DFT results

Task: estimate the r2SCAN+D3(BJ) result for the (110) surface of ordered GaP<sub>0.5</sub>Sb<sub>0.5</sub> (space group I-42d) (d<sub>slab</sub> = 8.2 Å).
Answer: ionization potential 5.11 eV

Q: What does PBEsol give for the (100) surface of Nb1 Ru2 Ta2 W1 (space group Cmmm) (d<sub>slab</sub> = 8.9 Å)?
A: The electronic density of states near the Fermi level (within about 0.2 eV) is 0.862 states/eV per atom.

Task: estimate the LC-ωPBE result for the Sn<sub>Ti</sub> defect in O3 Ti1 V1 (space group R-3) (site fraction 1/8).
Answer: computed width of the largest electronic gap close to E<sub>F</sub> 7.485 eV, computed electronic gap between occupied and empty levels 7.485 eV, net spin magnetization integrated over the cell 0.000 μ_B and highest spin magnetic moment among all atomic sites 2.382 μ_B

Q: What does PBEsol give for Eu1 Hg1 (space group Pm-3m)?
A: The E<sub>f</sub> is -0.64 eV per atom.

Q: What does optB88-vdW give for C5 Si3 Ta2 (space group Cm)?
A: The electronic density of states near the Fermi level (within about 0.4 eV) is 0.370 states/eV per atom.

Q: What does PBEsol give for Mg6S5Se (space group C2/m) (remark: without LO-TO splitting)?
A: The highest optical phonon frequency at Γ is 357 cm^-1.

Q: What does BEEF-vdW give for the Hg<sub>Ga</sub> defect in Ga1 Mn2 Zn5 (space group Pbam) (site fraction 1/4) (remark: doubtful: it includes the strain energy of another functional's geometry)?
A: The substitution energy is 1.40 eV.

Q: What does r²SCAN give for Au1 B2 Pt1 (space group F222) (remark: doubtful: the cell and its end members may not have kept one structure)?
A: The formation energy referenced to the I4/mmm phases of PtB and AuB is 69.84 meV per atom.

Q: What does PBEsol give for In substituting for Sn (site 1 of 3) in Sr2Cu3ZnSn4 (space group C222) (1 in 12)?
A: The substitution energy is 0.19 eV.

Task: estimate the PBEsol result for the (11-20) surface of Br6 Na1 Rb1 Te1 (space group P312) (d<sub>slab</sub> = 14.7 Å).
Answer: ionization potential 6.11 eV

Q: What does HISS+SOC give for the (101) surface of Ca4 P1 Sn1 (space group P4/mmm) (d<sub>slab</sub> = 16.4 Å)?
A: The electronic density of states near the Fermi level (within about 0.2 eV) is 0.314 states/eV per atom.

Q: What does r²SCAN give for the (100) surface of N1 Si1 Zr3 (space group Cmcm) (d<sub>slab</sub> = 5.1 Å)?
A: The electronic density of states near the Fermi level (within about 0.2 eV) is 0.722 states/eV per atom.

Task: estimate the PBEsol result for a (110)-cut slab of Ni1 Y2 Zn1 (thickness ≈ 10 Å, Cu substituted for the outermost Y).
Answer: work function 4.18 eV

Task: estimate the rVV10 result for Au1 Cu2 Rh1 (space group P4/mmm).
Answer: computed energy gap 0.00 eV

Q: What does N12 give for the (100) surface of La1 Rh2 Si2 (space group I4/mmm) (d<sub>slab</sub> = 8.2 Å)?
A: The electronic density of states near the Fermi level (within about 0.2 eV) is 0.507 states/eV per atom.

Q: What does HSE06 give for the V<sub>In</sub>[0] defect in Au1 In4 Ni1 (space group P4/mmm) (supercell size: 24 atoms, reference: pure elements) (remark: doubtful: it includes the strain energy of another functional's geometry)?
A: The formation energy is 1.45 eV.